{"compound": "VWMnGe", "space_group": "F-43m", "method": "HSE", "remark": "not the ground state; doubtful: it includes the strain energy of another functional's geometry", "formation energy per atom [eV per atom]": 0.50}
{"compound": "In₃AlN₂As₂", "space_group": "Cm", "method": "PET-MAD-S 1.6 (machine-learned potential)", "formation energy per atom [eV per atom]": -0.18}
{"compound": "CoCuSn₂", "space_group": "P-3m1", "method": "vdW-DF", "formation energy per atom [eV per atom]": 0.14}
{"compound": "MgCoGe", "space_group": "P4/nmm", "method": "GGA-PBEsol", "formation energy per atom [eV per atom]": -0.33}
{"compound": "Ta₂MoS₄Te₂", "space_group": "P3m1", "method": "GAM", "remark": "doubtful: it includes the strain energy of another functional's geometry", "formation energy per atom [eV per atom]": -0.38}
{"compound": "Al₂BN₂Sb", "space_group": "P3m1", "method": "rSCAN", "remark": "doubtful: it includes the strain energy of another functional's geometry", "formation energy per atom [eV per atom]": -0.57}
{"compound": "Sr₂CoCuP₂", "space_group": "P-6m2", "method": "MS0", "formation energy per atom [eV per atom]": -0.65}
{"compound": "Ba₄Ir₄Ga₂SiGe", "space_group": "I4mm", "method": "MS-B86bl", "remark": "doubtful: it includes the strain energy of another functional's geometry", "formation energy per atom [eV per atom]": -0.54}